Simulation summary

Ba6Ga5O (R-3c), neutral Ga vacancy (4-fold site), 24-atom cell
functional: hybrid DFT (HSE06)
remark: doubtful: the average over energy may be far from the value at the Fermi level itself, and can even change the other way
D(E) averaged from about 0.4 eV below to about 0.4 eV above E_F: 0.478 states/eV per atom